Hf<sub>2</sub>RuZn (110) (P4/mmm), 13.6 Å film; HSEsol; electronic density of states near the Fermi level (within about 0.2 eV) 0.396 states/eV per atom